DFT results

Formula; Space group; Theory; Volume [Å³ per atom]
MoNbO4; I-4m2; r²SCAN; 11.3